Computed values

formula & case & functional & Hirshfeld spin population on the H atom & lowest Hirshfeld spin population on one F atom & highest Hirshfeld spin population on one F atom & Hirshfeld spin population on the Cl atom \\
\hline
gaseous GeHF2Cl⁻ & doublet, anion of: chlorodifluorogermane & ωB97X-D3(BJ) & 0.07 & 0.04 & 0.11 & 0.20 \\